DFT results

optB86b-vdW gives LaBiOS2 (space group P4/nmm) an average volume per atom of 22.7 Å3/atom.